Simulation summary

- amorphous InGaZnO4 of low density (4.75 g/cm³), O vacancy (charge +1; the missing O was bonded to 3 In; nearest metals In at 1.8 Å, In at 2.0 Å, In at 2.2 Å, Zn at 3.2 Å and Zn at 3.4 Å): r2SCAN (remark: not checked against measurements; a learned potential made the glass; this form is never the stable one in HSE06) standard deviation of the full EPR spectrum due to In, Ga and H hyperfine splittings 246.9 mT, standard deviation of the complete electron paramagnetic resonance line shape from hyperfine coupling to all indium, gallium and hydrogen nuclei but the single largest contributor 56.0 mT, unpaired-spin participation ratio relative to the cell size (about 170 atoms) 0.053